With r²SCAN+rVV10, we obtain for the Cu (111)/AlF<sub>3</sub> (10−10) interface an interfacial distance of 2.52 Å.
With r²SCAN with hybrid band edges, we obtain for the amorphous Ti<sub>0.9</sub>Mg<sub>0.1</sub>O<sub>1.9</sub>/4H-SiC interface (remark: a learned potential made the glass) a valence band offset (VBO, barrier for holes from the semiconductor into the insulator) of 1.95 eV.
Calculations on BaTiF<sub>6</sub> (11-20) [R-3m] covered by Pd (111) [Fm-3m] with r²SCAN+rVV10 yield a minimum distance across the interface d<sub>min</sub> of 2.40 Å and a potential step due to the interface dipole of 0.36 eV.
Calculations on a Be/GaSb (110) Schottky junction with r²SCAN with HSE06 band edges (remark: this method failed a lab check: a barrier's change between two contacts on one III–V crystal; this method failed a lab check: a barrier's change between two nitrides or other such compounds on Si or Ge) yield an E<sub>c</sub> − E<sub>F</sub> at the interface of 0.03 eV and an E<sub>F</sub> − E<sub>v</sub> at the interface of 0.51 eV.
With r²SCAN+rVV10, we obtain for YSe (100) [Fm-3m] covered by ZrRu (100) [Pm-3m] a work of separation W<sub>sep</sub> of 2.54 J/m^2, a minimum distance across the interface d<sub>min</sub> of 2.49 Å and a contact potential difference Φ(film) − Φ(substrate) of 1.31 eV.
Calculations on Pm-3m FeNi3(111) on P63/mmc Al5C3N(0001) with r²SCAN+rVV10 (remark: this method failed a lab check: work of separation) yield a work of separation W<sub>sep</sub> of 1.82 J/m^2.
Calculations on InGaP<sub>2</sub> (112) [P-4m2] [zincblende (110)] covered by MoS<sub>2</sub> (0001) [R3m] with r²SCAN+rVV10 yield a work of separation W<sub>sep</sub> of 0.27 J/m^2, a minimum distance across the interface d<sub>min</sub> of 3.27 Å and a potential step due to the interface dipole of 0.07 eV.
Calculations on AuIn<sub>2</sub> (111)/ML SnSe<sub>2</sub> with r²SCAN+rVV10 yield an ideal work of separation (unrelaxed) of 0.816 J/m^2, an interlayer distance of 2.298 Å, a WF of the contact of 4.244 eV and a vacuum level shift on adding the 2D layer of 0.830 eV.